Computed values

Cd4ZnO5 [R3m]; DFT (r2SCAN); elastic shear modulus: 17 GPa; Young modulus: 49 GPa
NaCuO [I4/mmm]; r2SCAN+U; elastic shear modulus: 24 GPa; Young modulus: 62 GPa
La3InTe6 [P21212]; r2SCAN+rVV10; elastic shear modulus: 24 GPa; Young modulus: 62 GPa
Li3BiO4 [Pnma]; DFT (r2SCAN); elastic shear modulus: 25 GPa; Young modulus: 66 GPa
WMo [Fd-3m]; DFT (r2SCAN); elastic shear modulus: 145 GPa; Young modulus: 375 GPa
ScHf3Co8 [R3m]; DFT (r2SCAN); elastic shear modulus: 82 GPa; Young modulus: 211 GPa
Ti2SiAsTe2 [P-4m2]; r2SCAN+rVV10; elastic shear modulus: 35 GPa; Young modulus: 87 GPa
NiTa8C4S8 [P-3m1]; DFT (r2SCAN); elastic shear modulus: 58 GPa; Young modulus: 148 GPa
PbPdF6 [R-3]; DFT (r2SCAN); elastic shear modulus: 10 GPa; Young modulus: 25 GPa
V2Se3 [C2/m]; r2SCAN+rVV10; elastic shear modulus: 25 GPa; Young modulus: 62 GPa
MoCr7 [R-3m]; DFT (r2SCAN); elastic shear modulus: 117 GPa; Young modulus: 263 GPa
HgGa2GeAs4 [I-42m]; r2SCAN+rVV10; elastic shear modulus: 39 GPa; Young modulus: 99 GPa
TaVC [P3m1]; r2SCAN+rVV10; elastic shear modulus: 127 GPa; Young modulus: 327 GPa
D022 NbNi3; DFT (r2SCAN); elastic shear modulus: 97 GPa; Young modulus: 254 GPa
YSb3Te6 [P21/m]; r2SCAN+rVV10; elastic shear modulus: 12 GPa; Young modulus: 32 GPa
InBi [Fm-3m]; r2SCAN+rVV10; elastic shear modulus: 11 GPa; Young modulus: 30 GPa
Ti2NbHg [P4/mmm]; DFT (r2SCAN); elastic shear modulus: 39 GPa; Young modulus: 105 GPa
Cd4Se3S [Pmm2]; r2SCAN+rVV10; elastic shear modulus: 15 GPa; Young modulus: 41 GPa
lanarkite-type lead oxymolybdate; DFT (r2SCAN); elastic shear modulus: 16 GPa; Young modulus: 42 GPa
LuMn2 [Cmcm]; DFT (r2SCAN); elastic shear modulus: 52 GPa; Young modulus: 122 GPa
FeCo10B3 [Fm-3m]; DFT (r2SCAN); elastic shear modulus: 85 GPa; Young modulus: 226 GPa
V3Zn [Pm-3n]; DFT-PBEsol; elastic shear modulus: 46 GPa; Young modulus: 126 GPa
Y2NS [R-3m]; DFT (r2SCAN); elastic shear modulus: 85 GPa; Young modulus: 207 GPa
Rh4Zn3As [P4/mmm]; DFT (r2SCAN); elastic shear modulus: 76 GPa; Young modulus: 203 GPa
CaPbTe2 [I41/amd]; r2SCAN+rVV10; elastic shear modulus: 25 GPa; Young modulus: 64 GPa
Ca3MoO6 [R-3]; DFT (r2SCAN); elastic shear modulus: 52 GPa; Young modulus: 135 GPa
Na6MgO4 [P63mc]; r2SCAN+rVV10; elastic shear modulus: 32 GPa; Young modulus: 82 GPa
CdInAlSe4 [I-4]; r2SCAN+rVV10; elastic shear modulus: 17 GPa; Young modulus: 45 GPa
hexagonal diplatinum silicide; DFT (r2SCAN); elastic shear modulus: 33 GPa; Young modulus: 95 GPa
zinc-blende manganese mononitride; DFT-PBEsol; elastic shear modulus: 33 GPa; Young modulus: 97 GPa
half-Heusler ScPtSb; DFT (r2SCAN); elastic shear modulus: 60 GPa; Young modulus: 156 GPa
HfCuGeAs [P4/nmm]; DFT (r2SCAN); elastic shear modulus: 75 GPa; Young modulus: 188 GPa